First-principles data

Formula & Symmetry & Functional & Bulk modulus [GPa] \\
\hline
ZnBe3P2N6 & P1 & r²SCAN & 220 \\
AgScS2 & C2 & r²SCAN & 74 \\